First-principles data

hexagonal CoCN2 (P63/mmc), -2% biaxial strain in the (0001) plane by r2SCAN meta-GGA -> volume 8.6 Å³/atom